Li2ZnVF7 (Imma, orthorhombic) | PBE+U | calculated band gap on the k-point mesh, which may exceed the true gap (0 if below 0.1 eV): 2.41 eV
Eu2Ag2Ge3 (Cmcm) | PBE+U | calculated band gap on the k-point mesh, which may exceed the true gap (0 if below 0.1 eV): 0.00 eV
CdCoMn4O8 (F-43m, cubic) | r²SCAN | calculated band gap on the k-point mesh, which may exceed the true gap (0 if below 0.1 eV): 0.00 eV
Cs4CrSbO5 (Cm, monoclinic) | PBE+U | calculated band gap on the k-point mesh, which may exceed the true gap (0 if below 0.1 eV): 1.51 eV
Tl2CoAlF7 (Imma, orthorhombic) | PBE+U | calculated band gap on the k-point mesh, which may exceed the true gap (0 if below 0.1 eV): 3.22 eV
FeNi2As2O9 (P1, triclinic) | r²SCAN | calculated band gap on the k-point mesh, which may exceed the true gap (0 if below 0.1 eV): 0.74 eV
CdMn2O5 (Cmcm) | r²SCAN | calculated band gap on the k-point mesh, which may exceed the true gap (0 if below 0.1 eV): 0.00 eV
CsMnSe2O8 (C2, monoclinic) | r²SCAN | calculated band gap on the k-point mesh, which may exceed the true gap (0 if below 0.1 eV): 1.05 eV
HgCoF4 (Pbcn, orthorhombic) | PBE+U | calculated band gap on the k-point mesh, which may exceed the true gap (0 if below 0.1 eV): 0.75 eV
LaCo4Ni6Ge2 (P4/nmm, tetragonal) | GGA-PBE | calculated band gap on the k-point mesh, which may exceed the true gap (0 if below 0.1 eV): 0.00 eV
Gd3Ni6Pb2 (Im-3m) | PBE+U | calculated band gap on the k-point mesh, which may exceed the true gap (0 if below 0.1 eV): 0.00 eV
Sr2MnOF6 (Cc, monoclinic) | PBE+U | calculated band gap on the k-point mesh, which may exceed the true gap (0 if below 0.1 eV): 1.00 eV
Eu4IrTl (F-43m, cubic) | PBE+U | calculated band gap on the k-point mesh, which may exceed the true gap (0 if below 0.1 eV): 0.00 eV
Ba2MnGaO5 (Ima2, orthorhombic) | PBE+U | calculated band gap on the k-point mesh, which may exceed the true gap (0 if below 0.1 eV): 0.00 eV
Gd2AuSi3 (Fmmm, orthorhombic) | PBE+U | calculated band gap on the k-point mesh, which may exceed the true gap (0 if below 0.1 eV): 0.00 eV
Ni5Ga3Ge2 (Cmcm, orthorhombic) | GGA-PBE | calculated band gap on the k-point mesh, which may exceed the true gap (0 if below 0.1 eV): 0.00 eV
Bi2MnO2F5 (P-1, triclinic) | PBE+U | calculated band gap on the k-point mesh, which may exceed the true gap (0 if below 0.1 eV): 1.22 eV
EuB2Si2 (I4/mcm, tetragonal) | PBE+U | calculated band gap on the k-point mesh, which may exceed the true gap (0 if below 0.1 eV): 0.00 eV
MgCoGa3O7 (Cmme) | r²SCAN | calculated band gap on the k-point mesh, which may exceed the true gap (0 if below 0.1 eV): 1.15 eV
K4Pd3CoF12 (P-1, triclinic) | PBE+U | calculated band gap on the k-point mesh, which may exceed the true gap (0 if below 0.1 eV): 0.00 eV
KNiV2O7 (P2/c, monoclinic) | PBE+U | calculated band gap on the k-point mesh, which may exceed the true gap (0 if below 0.1 eV): 0.34 eV
K4NiV2O6 (C2/m, monoclinic) | PBE+U | calculated band gap on the k-point mesh, which may exceed the true gap (0 if below 0.1 eV): 1.27 eV
NaV4O10 (C2/m) | r²SCAN | calculated band gap on the k-point mesh, which may exceed the true gap (0 if below 0.1 eV): 0.00 eV
SrTi2Mn2O9 (Pmmn) | r²SCAN | calculated band gap on the k-point mesh, which may exceed the true gap (0 if below 0.1 eV): 0.88 eV
MoCo2B3 (Pmc21, orthorhombic) | GGA-PBE | calculated band gap on the k-point mesh, which may exceed the true gap (0 if below 0.1 eV): 0.00 eV
Na2CoSn2O6 (Fdd2) | PBE+U | calculated band gap on the k-point mesh, which may exceed the true gap (0 if below 0.1 eV): 0.78 eV
Cr3Ni9O16 (P-4m2, tetragonal) | PBE+U | calculated band gap on the k-point mesh, which may exceed the true gap (0 if below 0.1 eV): 0.00 eV
MgGdAl2 (Pnma) | PBE+U | calculated band gap on the k-point mesh, which may exceed the true gap (0 if below 0.1 eV): 0.00 eV
Ca2Co3P4 (I4/mmm, tetragonal) | GGA-PBE | calculated band gap on the k-point mesh, which may exceed the true gap (0 if below 0.1 eV): 0.00 eV
LiMnCO4 (Pnma, orthorhombic) | PBE+U | calculated band gap on the k-point mesh, which may exceed the true gap (0 if below 0.1 eV): 1.34 eV
CoMnSbO6 (P42nm, tetragonal) | PBE+U | calculated band gap on the k-point mesh, which may exceed the true gap (0 if below 0.1 eV): 0.75 eV
RbSbCrO4 (R-3) | r²SCAN | calculated band gap on the k-point mesh, which may exceed the true gap (0 if below 0.1 eV): 0.71 eV